{"compound": "LaIrIn5", "space_group": "P4/mmm", "system": "Ag substituting for Ir, 1 in 4", "method": "PBEsol", "density of states within about 0.4 eV of the Fermi energy [states/eV per atom]": 0.407}
{"compound": "Al2As2GaSb", "space_group": "P3m1, #156", "method": "PBE", "lattice parameter along the a axis [Å]": 4.178, "lattice parameter c [Å]": 10.26, "mass per unit volume [g/cm³]": 4.234, "mean nearest-neighbor separation [Å]": 2.519, "minimum interatomic distance [Å]": 2.478}
{"compound": "Cu2Mg2SbSn", "space_group": "Pmn2_1, #31", "system": "(1 0 0)-oriented surface, 6.5 Å thick layer", "method": "r²SCAN", "mean nearest-neighbor separation [Å]": 2.607, "separation of the film's two opposite outermost atomic planes [Å]": 4.706, "minimum interatomic distance [Å]": 2.541}
{"compound": "C3PbSi2", "space_group": "Imm2, #44", "method": "HSE06", "calculated band gap Eg [eV]": 1.54}